First-principles data

r2SCAN meta-GGA gives hexagonal NiGe (nickel monogermanide) in P6₃/mmc an ω_max of 324 cm^-1, a ⟨ω_ph⟩ of 179 cm^-1, a Debye temperature θ_D from the average phonon frequency of 343 K, a widest phononic band gap of 0 cm^-1, a zero-point energy of 33.2 meV atom⁻¹ and a specific heat at constant volume at 298 K of 0.354 J g⁻¹ K⁻¹.
r2SCAN+U predicts that ErCrO4 in I4122 has an ω_max of 950 cm^-1, a ⟨ω_ph⟩ of 374 cm^-1, a Debye temperature θ_D from the average phonon frequency of 718 K, a widest phononic band gap of 272 cm^-1, a zero-point energy of 69.6 meV atom⁻¹ and a specific heat at constant volume at 298 K of 0.397 J g⁻¹ K⁻¹.
r2SCAN+rVV10 predicts that BaIn2Se2S2 in Cccm has an ω_max of 342 cm^-1, a ⟨ω_ph⟩ of 151 cm^-1, a Debye temperature θ_D from the average phonon frequency of 289 K, a widest phononic band gap of 31 cm^-1, a zero-point energy of 28.0 meV atom⁻¹ and a specific heat at constant volume at 298 K of 0.280 J g⁻¹ K⁻¹.
r2SCAN+rVV10 predicts that CaSbSe2F in P4/nmm (remark: may be too low, without LO-TO splitting) has an ω_max of 351 cm^-1.
r2SCAN meta-GGA gives CaIrO3 in Cmcm (remark: may be too low, without LO-TO splitting) an ω_max of 675 cm^-1.
r2SCAN+rVV10 gives tolbachite (copper dichloride) an ω_max of 326 cm^-1, a ⟨ω_ph⟩ of 177 cm^-1, a Debye temperature θ_D from the average phonon frequency of 340 K, a widest phononic band gap of 38 cm^-1, a zero-point energy of 32.9 meV atom⁻¹ and a specific heat at constant volume at 298 K of 0.516 J g⁻¹ K⁻¹.
r2SCAN+rVV10 gives CsK2Ag3Bi2 in R-3m an ω_max of 182 cm^-1, a highest zone-center longitudinal optical phonon frequency of 182 cm^-1, a ⟨ω_ph⟩ of 81 cm^-1, a Debye temperature θ_D from the average phonon frequency of 155 K, a widest phononic band gap of 26 cm^-1 and a zero-point energy of 15.0 meV atom⁻¹.
r2SCAN+rVV10 gives orthorhombic ordered BaSe₀.₂₅S₀.₇₅ in Cmmm an ω_max of 246 cm^-1, a highest zone-center longitudinal optical phonon frequency of 246 cm^-1, a ⟨ω_ph⟩ of 124 cm^-1, a Debye temperature θ_D from the average phonon frequency of 237 K, a widest phononic band gap of 8 cm^-1 and a zero-point energy of 23.0 meV atom⁻¹.
r2SCAN meta-GGA predicts that CsSb(PO4)2 in P-3 has an ω_max of 1281 cm^-1, a highest zone-center longitudinal optical phonon frequency of 1281 cm^-1, a ⟨ω_ph⟩ of 474 cm^-1, a Debye temperature θ_D from the average phonon frequency of 909 K, a widest phononic band gap of 256 cm^-1 and a zero-point energy of 88.1 meV atom⁻¹.
r2SCAN meta-GGA gives orthorhombic CaLiO₄V in Cmcm an ω_max of 942 cm^-1, a highest zone-center longitudinal optical phonon frequency of 942 cm^-1, a ⟨ω_ph⟩ of 384 cm^-1, a Debye temperature θ_D from the average phonon frequency of 736 K, a widest phononic band gap of 271 cm^-1 and a zero-point energy of 71.4 meV atom⁻¹.
r2SCAN meta-GGA gives Rb2Zn3O4 in C2/c an ω_max of 615 cm^-1, a ⟨ω_ph⟩ of 252 cm^-1, a Debye temperature θ_D from the average phonon frequency of 483 K, a widest phononic band gap of 0 cm^-1, a zero-point energy of 46.8 meV atom⁻¹ and a specific heat at constant volume at 298 K of 0.447 J g⁻¹ K⁻¹.
r2SCAN meta-GGA gives L21 AlFe₂V (remark: may be too low, without LO-TO splitting) an ω_max of 461 cm^-1.
r2SCAN meta-GGA gives yavapaiite-type BaO₈P₂Sn an ω_max of 1201 cm^-1 and a highest zone-center longitudinal optical phonon frequency of 1201 cm^-1.
r2SCAN+rVV10 gives orthorhombic AgBaScSe₃ in Cmcm an ω_max of 250 cm^-1, a highest zone-center longitudinal optical phonon frequency of 250 cm^-1, a ⟨ω_ph⟩ of 124 cm^-1, a Debye temperature θ_D from the average phonon frequency of 238 K, a widest phononic band gap of 0 cm^-1 and a zero-point energy of 23.0 meV atom⁻¹.
r2SCAN meta-GGA predicts that CuGaF6 in R-3 has an ω_max of 637 cm^-1, a ⟨ω_ph⟩ of 313 cm^-1, a Debye temperature θ_D from the average phonon frequency of 601 K, a widest phononic band gap of 33 cm^-1, a zero-point energy of 58.3 meV atom⁻¹ and a specific heat at constant volume at 298 K of 0.655 J g⁻¹ K⁻¹.
r2SCAN meta-GGA predicts that cubic F₆GaMg in Fm3̄m (remark: may be too low, without LO-TO splitting) has an ω_max of 612 cm^-1.